compound & symmetry & case & theory & remark & result \\
\hline
Ti2PtAl3 & P3m1, No. 156 & - & r²SCAN & - & lowest zone-center optical phonon frequency (negative if imaginary) 57.53 cm⁻¹ \\
B2 MnPd & Pm-3m, No. 221 & biaxial ε∥ = -2%, (110) plane & DFT-LDA & not the ground state & net magnetic moment μ 2.12 μB/atom \\
Li2GeO3 & P212121 & - & r²SCAN+D3(BJ) & - & me* 0.51 m0 \\
CdSnTeO6 & P312, No. 149 & using the CdGeTeO6 cell parameters & HSE & - & mean NN distance 1.950 Å; average distance from the Sn site to its 6 nearest neighbors 2.012 Å \\